{"compound": "rhombohedral ordered YTe₀.₅Se₀.₅", "space_group": "No. 160", "system": "neutral vacancy on the yttrium sublattice (site 2 of 2), 28-atom supercell", "method": "r2SCAN+SOC", "density of states within about 0.4 eV of the Fermi level [states/eV per atom]": 0.334}
{"compound": "trigonal Ga₄NP₂Sb", "space_group": "No. 156", "system": "(112̄0) surface, 7.6 Å thick film", "method": "SOGGA", "electron affinity [eV]": 4.09}
{"compound": "Nb3Au2", "space_group": "I4/mmm", "system": "Li substituting for Au, 1 in 10", "method": "r2SCAN meta-GGA", "lattice constant a [Å]": 3.384, "lattice constant c [Å]": 15.34, "mean distance from the doped site to its 14 nearest neighbours [Å]": 3.008, "change in volume per atom [%]": -0.727}
{"compound": "monoclinic Au₂AgTe₄", "space_group": "No. 15", "system": "neutral vacancy on the silver sublattice, 28-atom supercell", "method": "r2SCAN meta-GGA", "mean outward shift of the defect site's first shell of neighbours [Å]": -0.106, "largest shift of a host atom [Å]": 0.136}
{"compound": "Ta2PdS6", "space_group": "C2/m", "system": "Te substituting for S (site 2 of 3), 1 in 18", "method": "rVV10", "density of states within about 0.4 eV of the Fermi level [states/eV per atom]": 0.148}
{"compound": "TaIrCo6", "space_group": "P4/mmm", "method": "PBEsol+DMFT", "largest lasting moment of a d shell in the paramagnet [μB]": 0.523, "largest instantaneous moment of a d shell [μB]": 1.562}
{"compound": "monoclinic La₃Pt₄Zn₄", "space_group": "No. 12", "system": "neutral vacancy on the lanthanum sublattice (12-fold site), 33-atom cell, chemical potentials of the pure elements", "method": "PET-MAD-S 1.6 (machine-learned potential)", "formation energy [eV]": 3.22}
{"compound": "tetragonal Ta₇Mo", "space_group": "No. 139", "system": "(1 0 0) surface, 6.9 Å thick film", "method": "HSE06 hybrid DFT", "work function [eV]": 4.91}